First-principles data

We ran CCSD(T)//ωB97X-D3(BJ) on F⁺ ejection from gaseous CHF=CF under electron impact (products: CHFC + F⁺ + 2 e⁻) (parent molecule: 1,2-difluorovinyl radical) (remark: not checked against measurements) and found that its minimum energy thermochemically required for the reaction at 0 K is 21.59 eV.
When the gas-phase dissociative ionization e⁻ + Bi(OtBu)3 → Bi(OtBu)2 + OtBu⁺ (rearranged) + 2 e⁻ is calculated with B2GP-PLYP-D3(BJ)//ωB97X-D3(BJ) (remark: not checked against measurements), the minimum energy thermochemically required for the reaction at 0 K is 8.75 eV.